First-principles data

compound & symmetry & case & theory & remark & ionization potential [eV] \\
\hline
GeO₄Zr (010) surface & Cmmm & 13.4 Å film & HSE06@PBE & - & 8.66 \\
H₂O₆P₂Zr & P3̄m1 & two-dimensional crystal, 2 layers & HSE06 & - & 7.72 \\
tetragonal AgI & P4/nmm & two-dimensional crystal, 3 layers & PBE+D3(BJ) & - & 5.45 \\
Ge₂N₄Si (010) surface & P2₁/m & 4.6 Å film & PBE & - & 5.96 \\
Al₂O₃ & - & (0001) thin film, about 9 Å thick, with Ga for the outermost Al & r2SCAN+D3(BJ) & - & 6.68 \\
CuS₂Sc (112̄0) surface & P3m1 & 7.5 Å film & HSE06 & - & 5.77 \\
CuPt-type AsGa₂Sb (112̄0) surface & - & 4.2 Å film & LDA & - & 5.23 \\
WSSe & R3m & sheet, 1 layer & PBE+rVV10L & doubtful & 5.07 \\
SSeZr & Cm & two-dimensional crystal, 1 layer & r2SCAN & doubtful & 6.36 \\
K2Au2GeSe4 & Fddd & (010) surface, 10.5 Å film & PBE & - & 5.09 \\
CLaLi₃Se (112̄0) surface & P3m1 & 6.1 Å film & PBEsol & - & 3.20 \\
O₄SiSn (100) surface & P4̄2₁m & 8.9 Å film & PBEsol & - & 7.43 \\
Al₅InSb₆ (101̄0) surface & P31m & 19.6 Å film & PBE+D4 & - & 4.73 \\
tetragonal OPb & - & two-dimensional crystal, 1 layer & LDA & - & 4.90 \\
B₂CS (112̄0) surface & R3m & 7.2 Å film & PBEsol & - & 4.77 \\
CdCl₆Ti & C2 & two-dimensional crystal, 2 layers & PBE+D3(BJ) & - & 7.77 \\